Simulation summary

formula, space group, system, functional, result
cubic FeN, "F4̄3m, no. 216", "(331) face, terminated by Fe over N and, on the other side, terminated by N over Fe", r2SCAN meta-GGA, mean surface energy 1.75 J/m²; mean tensile surface stress averaged over directions 0.7 N/m
MgPdAgGa, F-43m, "(111) surface, ending in Ag over Ga and, on the other side, ending in Mg over Pd", r2SCAN meta-GGA, mean surface energy 1.09 J/m²; mean tensile surface stress averaged over directions 2.4 N/m
rhombohedral SrZrAs₂, "R3̄m, no. 166", "(101̄1) face, terminated by Sr over As and, on the other side, terminated by As over Zr", r2SCAN+rVV10, mean surface energy 1.23 J/m²; mean tensile surface stress averaged over directions 0.0 N/m
orthorhombic Ba₄Y₂Cu₅FeO₁₄, "Cmmm, no. 65", "(130) face, terminated by O over O, O, O, BaCu and YCu and, on the other side, terminated by O over O and O", r2SCAN meta-GGA, mean surface energy 1.11 J/m²; mean tensile surface stress averaged over directions 0.8 N/m
α-UOF₄, -, "(112̄0) face, terminated by 2 F over F and, on the other side, terminated by F over UOF₂", r2SCAN meta-GGA, mean surface energy 0.17 J/m²; filled surface states above valence top 0.70 eV; mean tensile surface stress averaged over directions 0.0 N/m
tetragonal AgMg₂AlS₄, "I4̄2m, no. 121", "(110) face, terminated by S over 2 Mg and, on the other side, terminated by AgAlS₂ over S", r2SCAN meta-GGA, mean surface energy 0.64 J/m²; filled surface states above valence top 0.20 eV; mean tensile surface stress averaged over directions 0.2 N/m
wurtz-kesterite Ag₂FeSiS₄, -, "(011) face, terminated by half a plane of Ag over Ag and S and, on the other side, terminated by half a plane of Ag over S", r2SCAN meta-GGA, mean surface energy 0.35 J/m²; mean tensile surface stress averaged over directions 0.1 N/m
monoclinic GaV₃O₈, "Cm, no. 8", "(111) face, terminated by O over V (out of GaV), O and VO and, on the other side, terminated by O over Ga (out of GaV), O and V", r2SCAN+U, mean surface energy 0.70 J/m²; mean tensile surface stress averaged over directions -0.5 N/m
monoclinic Ge₇Si₉, "Pm, no. 6", "(100) face, terminated by Ge₃Si over GeSi₃ and, on the other side, terminated by Ge₂Si₂ over Ge₂Si₂, Ge₂Si₂ and GeSi₃", r2SCAN meta-GGA, mean surface energy 1.31 J/m²; empty surface states below conduction bottom 0.53 eV; mean tensile surface stress averaged over directions 0.6 N/m
CaBe13, Fm-3c, "(100) surface, ending in Ca over 2 Be and, on the other side, ending in 2 Be over 2 Be and 5 Be", r2SCAN meta-GGA, mean surface energy 2.04 J/m²; mean tensile surface stress averaged over directions 0.9 N/m
monoclinic Zn₂Si₂AsP₃, "C2, no. 5", "(111̄) face, terminated by ZnP over SiP and, on the other side, terminated by ZnSiAsP over SiP", r2SCAN meta-GGA, mean surface energy 0.92 J/m²; empty surface states below conduction bottom 0.66 eV; mean tensile surface stress averaged over directions 0.8 N/m
tetragonal Cu₂MgGeSe₄, "I4̄2m, no. 121", "(110) face, terminated by Se over 2 Cu and, on the other side, terminated by MgGeSe₂ over Se", r2SCAN meta-GGA, mean surface energy 0.53 J/m²; mean tensile surface stress averaged over directions 0.5 N/m
orthorhombic La₈Nb₇O₂₂, "Ccc2, no. 37", "(110) face, terminated by O over LaNbO₂ and, on the other side, terminated by O over NbO", r2SCAN meta-GGA, mean surface energy 1.63 J/m²; mean tensile surface stress averaged over directions 1.1 N/m
orthorhombic MgZr₃PdPt₂Al₂, "Amm2, no. 38", "(131) face, terminated by 2 Pt over 2 Zr and, on the other side, terminated by PdAl over Zr", r2SCAN meta-GGA, mean surface energy 1.63 J/m²; mean tensile surface stress averaged over directions 1.7 N/m
orthorhombic Ca₄PdGa₃, "Pmm2, no. 25", "(001) face, terminated by Ca over Ga and Pd and, on the other side, terminated by Ca over Ga, Ga, Ca and Ca", r2SCAN meta-GGA, mean surface energy 0.53 J/m²; mean tensile surface stress averaged over directions 0.6 N/m
Ag2HgGeTeSe3, Cm, "(110) surface, ending in half a plane of Hg over Te and, on the other side, ending in half a plane of Hg over Se", r2SCAN+rVV10, mean surface energy 0.37 J/m²; mean tensile surface stress averaged over directions 0.1 N/m
monoclinic La₅Sn₂O₁₂, "C2/m, no. 12", "(112̄) face, terminated by SnO₄ over O and 5 La and, on the other side, terminated by O over O", r2SCAN meta-GGA, mean surface energy 0.69 J/m²; mean tensile surface stress averaged over directions 0.9 N/m
triclinic Sr₄Hf₃SnO₁₂, "P1̄, no. 2", "(001) face, terminated by 2 O over HfSn and, on the other side, terminated by Sr₂O₂ over 2 O and 2 Hf", r2SCAN meta-GGA, mean surface energy 1.31 J/m²; filled surface states above valence top 0.66 eV; empty surface states below conduction bottom 1.40 eV; mean tensile surface stress averaged over directions 1.7 N/m
monoclinic MnIr₂, "Cm, no. 8", "(001) face, terminated by Ir over Mn and, on the other side, terminated by Ir over Ir and Mn", r2SCAN meta-GGA, mean surface energy 2.49 J/m²; mean tensile surface stress averaged over directions 2.9 N/m
monoclinic LiBS₂O₈, "Pc, no. 7", "(010) face, terminated by half a plane of O over O, O, LiO, S, S, B, O, O, O, O, O, O, O, O, B, S, S, LiO, O, O, 2 O and O and, on the other side, terminated by half a plane of O over O, O, O, S, B, Li, O, S, 2 O, O, O, 2 O, S, O, Li, B, S, O, O, O, 2 O and O", r2SCAN meta-GGA, mean surface energy 0.39 J/m²; filled surface states above valence top 1.39 eV; mean tensile surface stress averaged over directions 0.3 N/m
cubic Mn₂Co₂₁B₆, "Fm3̄m, no. 225", "(110) face, terminated by Co over 4 Co and, on the other side, terminated by Mn₂Co₇B₂ over Co", r2SCAN meta-GGA, mean surface energy 2.55 J/m²; mean tensile surface stress averaged over directions 1.9 N/m
tetragonal LiCa₂C₃H, "P4/mbm, no. 127", "(110) face, terminated by Li₂H₂ over Ca and, on the other side, terminated by Ca over C", r2SCAN meta-GGA, mean surface energy 1.34 J/m²; mean tensile surface stress averaged over directions 0.5 N/m
hexagonal Y₅Tl₃, "P6₃/mcm, no. 193", "(101̄0) face, terminated by Y over Y and Tl and, on the other side, terminated by YTl over Y", r2SCAN meta-GGA, mean surface energy 1.09 J/m²; mean tensile surface stress averaged over directions 0.5 N/m
monoclinic Cu₂ZnSiTe₃S, "Cm, no. 8", "(111̄) face, terminated by Cu over Te and, on the other side, terminated by Te over Si", r2SCAN meta-GGA, mean surface energy 0.45 J/m²; mean tensile surface stress averaged over directions 0.3 N/m